First-principles data

HLE17 run on Sc2In2GaN5 in R-3m, no. 166 finished: directionally averaged hole effective mass (harmonic mean) = 0.741 mₑ
r²SCAN run on HfAgGa in P-6m2, no. 187, on the lattice of HfPdGa finished: D(E) averaged from about 0.2 eV below to about 0.2 eV above E_F = 0.483 states/eV per atom, Fermi-surface average of v_F = 5.030 10⁵ m/s
PET-OMat-S (machine-learned potential) run on In4GaP2Sb3 in R3m, no. 160, +2.4% biaxial strain in the (0001) plane finished: lowest zone-center optical phonon frequency (negative if imaginary) = 25.72 1/cm
RPA@r²SCAN run on SrCaHgGe in I-4m2, no. 119 finished: mixing energy relative to Sr2HgGe and Ca2HgGe in the Fm-3m structure = 6.772 meV per atom
r²SCAN run on Li2SiN2 in I4/mmm, no. 139 finished: conduction-band effective mass = 0.37 mₑ
MACE-MPA-0 (machine-learned potential) run on B3GaN4 in P3m1, no. 156 finished: formation enthalpy = -0.73 eV per atom
HSE06 run on LuInGa2N4 in P3m1, no. 156 finished: calculated band gap = 1.95 eV
HSE06 run on TaCuCo4 in F-43m, no. 216 finished: D(E) averaged from about 0.2 eV below to about 0.2 eV above E_F = 0.408 states/eV per atom, spin polarization near E_F = -34.24 %, largest on-site spin moment = 1.951 μ_B
PBEsol+D3 run on ZnCd2O3 in Cmc21, no. 36 (remark: doubtful: it includes the strain energy of another functional's geometry) finished: mixing energy relative to ZnO and CdO in the P63mc structure = 0.132 meV per atom
GGA-PBEsol run on Ba3Ti2O7 in Fmm2, no. 42, at 7.5 GPa finished: first-shell Ba bond distance (max.) = 2.781 Å, relative volume change = -5.277 %
r²SCAN run on OsBiSb in Pmn21, no. 31 finished: formation enthalpy = 0.14 eV per atom
PET-OMat-S (machine-learned potential) run on TiCoCuIn in F-43m, no. 216 finished: lowest zone-center optical phonon frequency (negative if imaginary) = 124.3 1/cm